rev-vdW-DF2//r2SCAN+rVV10 run on bulk solid phase of HfF4 (space group C2/c), etch reaction HfF4(s) + 3 CH3OH(g) → HfF(OCH3)3(g) + 3 HF(g) (remark: only r2SCAN+rVV10 has a lab check's verdict) finished: overall reaction energy per atom removed = 3.21 eV
RPBE//r2SCAN+rVV10 run on α-AlF3(01-12) decorated with a single added AlF3 unit, reaction Al* + 3 F* + HNMe2(g) → AlF2(NMe2)(g) + HF(g) at the added Al atom (originally bonded to 5 F), 1.92 nm² cell (remark: r2SCAN+rVV10 missed its lab check on which materials etch) finished: overall reaction energy per atom removed = 2.74 eV